Simulation summary

alpha-zirconium monosilicide, (110)-oriented surface, 9.9 Å thin film
functional: r²SCAN+SOC
work function: 3.96 eV